We ran sX-LDA on SnMgSe2 in P63mc and found that its volume per atom is 27.0 Å³ per atom.